First-principles data

* I4/mcm CoSn2(101) on R-3 ZnPtF6(01-12): r2SCAN+rVV10 minimum atom–atom distance between film and substrate 2.37 Å, interfacial dipole -2.11 eV
* I4<sub>1</sub>/amd Mo<sub>2</sub>N (101)/P6<sub>3</sub>/mmc CuAlO<sub>2</sub> (11-20) stack: r2SCAN+rVV10 with HSE06 band edges (remark: this method failed a lab check: a barrier's change between two metals on one substrate) Schottky barrier Φ<sub>n</sub> 1.59 eV, Schottky barrier Φ<sub>p</sub> 1.91 eV
* Ru (0001) coating on CaF<sub>2</sub> (110): r2SCAN+rVV10 with HSE06 band edges Schottky barrier Φ<sub>n</sub> 4.03 eV
* AgMg (110) coating on WB (112): r2SCAN+rVV10 work of separation 2.38 J/m2, W<sub>adh</sub> (upper limit 2 × metal surface energy) 2.18 J/m2, Young contact angle θ<sub>Y</sub> 0 degrees, interfacial spacing d 2.00 Å
* interface between Sr<sub>0.6</sub>La<sub>0.4</sub>O<sub>0.87</sub>N<sub>0.22</sub> and GaN: r2SCAN with hybrid band edges (remark: a learned potential made the glass; this method failed a lab check: barrier for electrons) ΔE<sub>c</sub> (barrier for electrons) 0.138 eV
* interfacial gallium impurity on silicon lattice sites, epitaxial CoSi<sub>2</sub>(111) on Si(111), type B, 1.95×10¹⁴ atoms/cm²: hybrid DFT (HSE06) (remark: the contact is strongly strained; an idealized interface; the same calculation in r2SCAN failed its lab check) dopant segregation energy (interface minus Si bulk) -0.99 eV, energy to transfer the dopant from the CoSi<sub>2</sub> interior to the interface -0.65 eV, partition energy in CoSi<sub>2</sub> relative to Si -0.34 eV
* P-6m2 NbN(10-10) on Pnna GeAsSe(001): r2SCAN+rVV10 minimum atom–atom distance between film and substrate 3.15 Å, interfacial dipole 0.03 eV
* Pm-3m CsAu (110)/F-43m NdPdBi (110) interface: r2SCAN+rVV10 work of separation 0.90 J/m2, minimum atom–atom distance between film and substrate 2.70 Å, interfacial dipole -1.65 eV
* P4<sub>2</sub>/nmc ZrO<sub>2</sub> (100)/Fm-3m Li<sub>2</sub>Te (110) interface: r2SCAN+rVV10 work of separation 1.09 J/m2, minimum atom–atom distance between film and substrate 1.87 Å, interfacial dipole -1.41 eV
* I4<sub>1</sub>/amd ZrSiO<sub>4</sub> (100)/F-43m ZnTe (110) interface: r2SCAN+rVV10 work of separation 0.73 J/m2, minimum atom–atom distance between film and substrate 2.04 Å, interfacial dipole -0.19 eV
* InGaP (37.5% In)/AlGaAs (62.5% Al) heterojunction (substrate: GaAs(001)): HSE06 + spin-orbit coupling ΔE<sub>c</sub> (second layer relative to the first layer) 0.095 eV, ΔE<sub>v</sub> (first layer relative to the second layer) -0.091 eV, computed band gap E<sub>g</sub> of the first layer 1.951 eV, computed band gap E<sub>g</sub> of the second layer 1.955 eV
* interface between Al<sub>2</sub>Hf<sub>2</sub>O<sub>7</sub> and GaSb: dielectric-dependent PBE0 (remark: a learned potential made the glass; this method failed its lab check) computed E<sub>g</sub> (insulator) 6.642 eV
* I4/mmm La<sub>2</sub>O<sub>2</sub>Te (101)/Pbam Pb<sub>3</sub>O<sub>4</sub> (110) interface: r2SCAN+rVV10 work of separation 0.69 J/m2, minimum atom–atom distance between film and substrate 2.46 Å, interfacial dipole -1.16 eV
* Pca21 ZrO2(110) on Pm-3m NiAl(110): r2SCAN+rVV10 (remark: this method missed its lab check) static dielectric constant κ of the film's parent bulk crystal perpendicular to the interface 24.4, ion-clamped dielectric constant of the film's bulk crystal perpendicular to the film plane 5.11
* F-43m InSb (100)/I-42d ZnSnSb<sub>2</sub> (100) interface, lattice match 3: r2SCAN+rVV10 d<sub>min</sub> across the interface 2.64 Å
* P6<sub>3</sub>/mmc Hf (0001)/R-3m Bi<sub>3</sub>Se<sub>4</sub> (0001) interface: r2SCAN+rVV10 work of separation 3.10 J/m2, minimum atom–atom distance between film and substrate 2.60 Å, work function difference (film minus the substrate) -0.06 eV
* Hf3Si2 on In2AsP(110): DFT (r2SCAN) interface energy 0.52 J/m2
* Pd<sub>2</sub>Ge on an InAlAs<sub>2</sub> (001) substrate: r2SCAN with HSE06 band edges (remark: this method failed a lab check: a barrier's change between two contacts on one III–V crystal; this method failed a lab check: a barrier's change between two nitrides or other such compounds on Si or Ge) Schottky barrier Φ<sub>n</sub> 0.72 eV, Schottky barrier Φ<sub>p</sub> 0.64 eV
* Pm-3m AuZn (110)/I4/mmm NbGa<sub>3</sub> (112) interface: r2SCAN+rVV10 work of separation 2.36 J/m2, minimum atom–atom distance between film and substrate 2.58 Å, work function difference (film minus the substrate) 0.64 eV
* amorphous Si1O1.71N0.19 on 4H-SiC: dielectric-dependent PBE0 (remark: a learned potential made the glass) computed E<sub>g</sub> (insulator) 8.546 eV
* MoPt on a SiO<sub>2</sub> substrate: DFT (r2SCAN) (remark: a learned potential made the glass) effective work function of the metal on the dielectric 4.577 eV, electrode work function (WF) after interface cleavage 4.588 eV, unrelaxed work of adhesion 0.990 J/m2
* Cmcm BaPd (010)/I-42m NiSi<sub>3</sub>P<sub>4</sub> (101) interface: r2SCAN+rVV10 (remark: this method failed a lab check: work of separation) work of separation 1.74 J/m2
* interface between Al<sub>0.6</sub>Ti<sub>0.4</sub>O<sub>1.7</sub> and 1L MoTe<sub>2</sub>: dielectric-dependent PBE0 (remark: a learned potential made the glass; this method failed its lab check) computed E<sub>g</sub> (insulator) 5.853 eV
* P6<sub>3</sub>/mmc CrSb (10-11)/P-42<sub>1</sub>m BaS<sub>3</sub> (100) interface: r2SCAN+rVV10 (remark: this method failed a lab check: work of separation) work of separation 2.35 J/m2
* Ti impurity at the Pt site of the PtSi(001)/Si(001) heterointerface, 0.84×10¹⁴ atoms/cm²: DFT (r2SCAN) (remark: the Fermi level reaches a band edge; an idealized interface; this method failed its lab check) change in n-type Schottky barrier height (doped − undoped) -0.06 eV
* Hf<sub>3</sub>Ru on a HfO<sub>2</sub> substrate: r2SCAN with HSE06 band edges (remark: a learned potential made the glass; doubtful) Schottky barrier Φ<sub>p</sub> 4.485 eV
* Au (111) coating on ScN (001): r2SCAN+rVV10 with HSE06 band edges Schottky barrier Φ<sub>n</sub> 0.47 eV
* ErSb on a Ge (001) substrate: r2SCAN with HSE06 band edges (remark: this method failed its lab check; 4f levels left out) Schottky barrier Φ<sub>n</sub> 0.30 eV, Schottky barrier Φ<sub>p</sub> 0.35 eV
* CoSi<sub>2</sub> on a Si (110) substrate, with In segregation: r2SCAN with HSE06 band edges (remark: this method failed its lab check) Schottky barrier Φ<sub>n</sub> 0.59 eV, Schottky barrier Φ<sub>p</sub> 0.53 eV
* Im-3m Nb (110)/I4/m CsAgO (101) stack: r2SCAN+rVV10 with HSE06 band edges (remark: this method failed a lab check: a barrier's change between two metals on one substrate) Schottky barrier Φ<sub>n</sub> 0.54 eV, Schottky barrier Φ<sub>p</sub> 2.20 eV
* palladium substitution for tungsten at the WSi<sub>2</sub>(110)/Si(111) interface, 0.49×10¹⁴ atoms/cm²: DFT (r2SCAN) (remark: another sort of site lies lower; the contact is strongly strained; an idealized interface; this method failed its lab check) energy to transfer the dopant from the WSi<sub>2</sub> interior to the interface -1.20 eV
* Fm-3m ZrN(100) on Pm-3m NbO(100): r2SCAN+rVV10 work of separation 2.35 J/m2, minimum atom–atom distance between film and substrate 2.18 Å, work function difference (film minus the substrate) -0.88 eV